* solid Co(C14H24N2)(C5H5) (C14H24N2 has SMILES C(C=NC1CCCCC1)=NC1CCCCC1), molecular crystal in the P-1 structure, primitive cell of 2 formula units: r2SCAN-D4//rev-vdW-DF2 (remark: the same calculation in rev-vdW-DF2 missed its lab check on differences between like compounds) magnitude of the static lattice energy (vibrations neglected) 122.3 kJ/mol, enthalpy change on sublimation at 298 K 118.2 kJ/mol, van der Waals (D4) contribution to the static-lattice sublimation energy 84.7 kJ/mol
* solid Zn(tmeda)(C3H9SeSi)2 (C3H9SeSi has SMILES C[Si](C)(C)[Se-]), molecular crystal, SG P21/c, 4 f.u./primitive cell, disordered structure treated as ordered: r2SCAN+rVV10//rev-vdW-DF2 (remark: the same calculation in rev-vdW-DF2 missed its lab check on differences between like compounds) magnitude of the static lattice energy (vibrations neglected) 141.1 kJ/mol, sublimation enthalpy at 298 K, estimated as the static lattice energy magnitude minus 2RT 136.1 kJ/mol
* solid Re(C5H5)(CO)3, molecular crystal, space group P21/c, 4 formula units per primitive cell, hypothetical packing copied from the Mn analogue: r2SCAN-D4//rev-vdW-DF2 (remark: the same calculation in rev-vdW-DF2 missed its lab check on differences between like compounds) magnitude of the static lattice energy (vibrations neglected) 87.9 kJ/mol, enthalpy change on sublimation at 298 K 81.4 kJ/mol, van der Waals (D4) contribution to the static-lattice sublimation energy 45.3 kJ/mol
* solid Nb(C9H20N3)(NMe2)4 (C9H20N3 has SMILES CCN=C([N-]C(C)(C)C)N(C)C), molecular crystal, space group P21/c, 4 formula units per primitive cell, hypothetical packing copied from the Ta analogue: r2SCAN+rVV10//rev-vdW-DF2 (remark: the same calculation in rev-vdW-DF2 missed its lab check on differences between like compounds) magnitude of the static lattice energy (vibrations neglected) 131.4 kJ/mol, enthalpy change on sublimation at 298 K 128.8 kJ/mol